Calculated properties

rutile-type palladium(II) fluoride (P42/mnm) by DFT (LDA) → electronic density of states near the Fermi level (within about 0.2 eV) 0.770 states/eV per atom
L12 Fe3Pd (Pm-3m), (111) surface, 8.6 Å film by DFT-r2SCAN → electronic density of states near the Fermi level (within about 0.2 eV) 1.115 states/eV per atom, degree of spin polarisation around E_F -69.12 %, largest single-site spin moment (m_max) 3.148 μB
fcc palladium, (001) surface, d_slab = 13.7 Å by r²SCAN+SOC → electronic density of states near the Fermi level (within about 0.2 eV) 1.983 states/eV per atom
δ′-LiAl3 (Pm-3m), (111) surface, 11.6 Å film by DFT-PBE → electronic density of states near the Fermi level (within about 0.2 eV) 0.418 states/eV per atom